First-principles data

[r²SCAN] titanium orthosilicate in #5 (remark: doubtful: it includes the strain energy of another functional's geometry): formation energy = -3.12 eV per atom
[r²SCAN] TiHfMg2O6 in #25 (remark: doubtful: it includes the strain energy of another functional's geometry): formation energy = -3.08 eV per atom
[PET-OMAD-S (machine-learned potential)] YAl4GaN6 in P3m1: formation energy = -1.24 eV per atom
[r²SCAN] TiZr2Hf2O10 in #166 (remark: doubtful: it includes the strain energy of another functional's geometry): formation energy = -3.56 eV per atom
[PBEsol] GaAlS3 in Cm: formation energy = -0.84 eV per atom
[PET-OMat-S (machine-learned potential)] Zr3Al in Pm-3m: formation energy = -0.30 eV per atom
[r²SCAN] OsSr2O2S2 in #44 (remark: doubtful: it includes the strain energy of another functional's geometry): formation energy = -1.69 eV per atom
[r²SCAN] Cd2ZnS2Se in #156 (remark: doubtful: it includes the strain energy of another functional's geometry): formation energy = -0.81 eV per atom
[LDA] InNiBr3 in Pnma: formation energy = -0.72 eV per atom
[r²SCAN] Ga2InYN4 in #8: formation energy = -0.48 eV per atom
[vdW-DF-cx] Sr4AlSbO8 in C2/m (remark: doubtful: it includes the strain energy of another functional's geometry): formation energy = -2.84 eV per atom
[PET-OMat-S (machine-learned potential)] ZrSiC2 in P3m1, P3m1 order with 12% unlike pairs: formation energy = -0.08 eV per atom